Computed values

| Crystal | Symmetry | Functional | Theoretical onset above band gap [eV] | Onset of direct absorption at 10 per μm [eV] | Direct absorption at 589 nm [per μm] | Efficiency of an ideal solar cell 0.5 μm thick by direct absorption [%] |
|---|---|---|---|---|---|---|
| chalcopyrite Ga₂AsP | I4̄2d, #122 | r2SCAN shifted to the HSE06 gap | 0.05 | 3.07 | 0.95 | 19.3 |